Computed values

Q: What does r2SCAN+rVV10+SOC give for MnPtSe2S2 [P2/m] (remark: not the ground state)?
A: The total magnetic moment per atom is 0.50 μB/atom.